wurtzite InN in P63mc by PBE+D3(BJ) => bulk modulus B 127 GPa; vs observed: bulk modulus 144 GPa (wurtzite, X-ray diffraction)
CsCl-type LiMg, at 3 GPa by r2SCAN => electronic density of states near the Fermi level (within about 0.2 eV) 0.374 states/eV per atom, average electron speed at the Fermi level 9.988 10⁵ m/s
Si₈C₇Ge in Pm by r2SCAN => electronic density of states near the Fermi level (within about 0.4 eV) 0.064 states/eV per atom
ZrFePd in Imma by revPBE => magnetic moment 0.53 μB per atom
Co₂CuAl in P4/mmm by EAM (force field) => lowest optical phonon frequency at Γ (imaginary shown as negative) 176.7 cm^-1
ScN in P6₃mc, lattice fixed to that of InN by HSE06 => calculated smallest direct gap 4.074 eV; vs observed: unstrained ScN (rock-salt, Fm-3m): smallest direct gap 2.1 eV
BiSb₃Se₄Te₂, two-dimensional (2D) nanosheet, +1.6% in-plane biaxial strain by HSE06@PBE => IP 5.95 eV
InAlN₂ in P3m1, +0.5% biaxial strain parallel to (0001) by SevenNet-0 (machine-learned potential) => V/N 13.4 Å³ per atom
WZ GaAs by PBE => bulk modulus B 61 GPa; vs observed: GaAs (F-43m): bulk modulus 75.5 GPa (300 K, adiabatic)
wurtzite GaP, at 1.5 GPa by GFN1-xTB (tight binding) => enthalpy with the P63/mmc phase taken as zero -356.9 meV/atom
BaZnSbF in P4/nmm, on the lattice of BaZnAsF by PET-MAD-S 1.6+D3(BJ) (machine-learned potential) => bulk modulus B 81 GPa
HfCoSi in F4̄3m by MACE-MPA-0 (machine-learned potential) => V/N 15.9 Å³ per atom